Simulation summary

crystal	space group	system	theory	remark	result
cubic intermetallic HfTiNi₄	F-43m	cobalt-on-nickel substitution (Co_Ni), site fraction 1/16	r²SCAN+rVV10	-	DOS within ~0.4 eV of E_F 0.979 states/eV per atom
monoclinic intermetallic Pd₃Ni₂	C2/c	neutral antisite nickel on the palladium sublattice (Ni_Pd) (next to 6 Ni and 6 Pd), 30 atoms/cell	HSE06 hybrid DFT	doubtful: the cells may be in different spin or electronic states, so their differences needn't come from the stated change	DOS within ~0.4 eV of E_F 0.349 states/eV per atom; DOS spin polarization near E_F -38.56 %; total spin magnetic moment of the cell 18.18 Bohr magnetons; largest on-site spin moment 1.442 Bohr magnetons
tetragonal strontium palladium rhodium germanide (SrPdRhGe₂)	I-4m2	-	DFT (PBEsol)	-	DOS within ~0.4 eV of E_F 0.604 states/eV per atom
monoclinic intermetallic La₂Ir₂Cu	C2/m	-	r²SCAN+SOC	-	DOS within ~0.4 eV of E_F 0.594 states/eV per atom
tetragonal intermetallic NiCu₂Al₃	P4/mmm	-	HSE06 hybrid DFT	-	DOS within ~0.4 eV of E_F 0.165 states/eV per atom
rhombohedral aluminum hafnium zirconium carbide (Al₄Hf₂ZrC₆)	R3m	neutral carbon vacancy (V_C) (site 3 of 6), 52 atoms/cell	r2SCAN meta-GGA	-	DOS within ~0.4 eV of E_F 0.146 states/eV per atom
Li2NiIn	F-43m	-	DFT (PBEsol)	-	DOS within ~0.4 eV of E_F 0.454 states/eV per atom
cubic intermetallic TiTaWMo	F-43m	neutral antisite titanium on the tungsten sublattice (Ti_W), 32 atoms/cell	r²SCAN-L	-	DOS within ~0.4 eV of E_F 1.235 states/eV per atom
trigonal C₂Ge₄Si₅Sn	P3m1	neutral carbon vacancy (V_C) (4-fold site), 36 atoms/cell	DFT (PBEsol)	-	DOS within ~0.4 eV of E_F 0.256 states/eV per atom
trigonal S₂Se₄Sn₂Ta	P3m1	chlorine-on-sulfur substitution (Cl_S) (next to 3 Ta), site fraction 1/8	rVV10	doubtful: the average over energy may be far from the value at the Fermi level itself, and can even change the other way	DOS within ~0.4 eV of E_F 0.271 states/eV per atom
YFe2Ge2	I4/mmm	-	DFT-LDA	-	DOS within ~0.4 eV of E_F 1.043 states/eV per atom; DOS spin polarization near E_F -23.07 %; largest on-site spin moment 0.375 Bohr magnetons
tetragonal intermetallic Pd₂CuIn	P4/mmm	lithium-on-copper substitution (Li_Cu), site fraction 1/8	r2SCAN meta-GGA	-	DOS within ~0.4 eV of E_F 0.240 states/eV per atom
Na2MoCl6	P-31m	-	DFT-LDA	-	DOS within ~0.4 eV of E_F 0.416 states/eV per atom; DOS spin polarization near E_F 96.59 %; largest on-site spin moment 1.563 Bohr magnetons
hexagonal zirconium ruthenium silicide (Zr₆RuSi₂)	P-62m	-	DFT (PBEsol)	-	DOS within ~0.4 eV of E_F 0.964 states/eV per atom; Voigt–Reuss–Hill shear modulus 50.83 GPa; Young's modulus (Voigt–Reuss–Hill average) 135.3 GPa; elastic modulus C11 208.9 GPa; elastic modulus C12 78.59 GPa; elastic modulus C13 119.0 GPa
monoclinic intermetallic MgZrAu₆	C2/m	neutral gold vacancy (V_Au) (next to 8 Au, 2 Mg and 2 Zr), 32 atoms/cell	AM05	-	DOS within ~0.4 eV of E_F 0.397 states/eV per atom
tetragonal intermetallic DyTi₂Ga₄	I4/mmm	-	EV93	-	DOS within ~0.4 eV of E_F 1.175 states/eV per atom; DOS spin polarization near E_F -31.01 %; largest on-site spin moment 4.675 Bohr magnetons
TaSi2C3	I-4m2	neutral H interstitial, 30-atom cell	WC	-	DOS within ~0.4 eV of E_F 0.297 states/eV per atom
rhombohedral scandium rhodium silicide (ScRh₃Si₇)	R-3c	arsenic-on-silicon substitution (As_Si) (8-fold site), site fraction 1/28	MS-PBEl	-	DOS within ~0.4 eV of E_F 0.247 states/eV per atom
hexagonal intermetallic Y₅Sn₃	P6₃/mcm	-	HSE12s	-	DOS within ~0.4 eV of E_F 0.499 states/eV per atom
BaAs3	C2/m	-	revTPSS	-	DOS within ~0.4 eV of E_F 0.131 states/eV per atom
tetragonal yttrium iridium gallium silicide (Y₂Ir₃GaSi₄)	P-4m2	-	r²SCAN-L	-	DOS within ~0.4 eV of E_F 0.468 states/eV per atom
monoclinic intermetallic Nb₅Rh	P2/m	-	WC	-	DOS within ~0.4 eV of E_F 0.872 states/eV per atom
Nb4InGaB2	P-6m2	-	MS1	-	DOS within ~0.4 eV of E_F 0.319 states/eV per atom
B20 NiSi	P213	Zn substituting for Si, 1 in 16	rMS-RPBEl	doubtful: the average over energy may be far from the value at the Fermi level itself, and can even change the other way	DOS within ~0.4 eV of E_F 0.308 states/eV per atom
trigonal tantalum niobium carbide (TaNbC)	P3m1	vanadium-on-niobium substitution, 11.1% V substitution	DFT (PBEsol)	-	DOS within ~0.4 eV of E_F 0.396 states/eV per atom
hexagonal intermetallic Au₃Ag₃Ga	P6₃/m	-	HSE06 hybrid DFT	-	DOS within ~0.4 eV of E_F 0.227 states/eV per atom
cubic copper selenophosphate	P-43m	neutral selenium vacancy (V_Se), 32 atoms/cell	DFT (PBEsol)	-	DOS within ~0.4 eV of E_F 0.328 states/eV per atom
Zr3Al2O	P4132	S substituting for O, 1 in 4	DFT (PBEsol)	-	DOS within ~0.4 eV of E_F 0.503 states/eV per atom
tetragonal intermetallic MgAu₅Al	P4/mmm	indium-on-gold substitution (In_Au) (12-fold site), site fraction 1/20	HSE06 hybrid DFT	doubtful	DOS within ~0.4 eV of E_F 0.227 states/eV per atom
BaPbTa2O6	Cmmm	S substituting for O (6-fold site), 1 in 18	DFT (PBEsol)	-	DOS within ~0.4 eV of E_F 0.308 states/eV per atom
tetragonal intermetallic Mg₅IrPt₄	P4/mmm	-	HSE03	doubtful	DOS within ~0.4 eV of E_F 0.281 states/eV per atom
orthorhombic zinc tantalum niobium fluoride (Zn₃Ta₂NbF₁₈)	Immm	-	r2SCAN meta-GGA	doubtful: the average over energy may be far from the value at the Fermi level itself, and can even change the other way	DOS within ~0.4 eV of E_F 1.016 states/eV per atom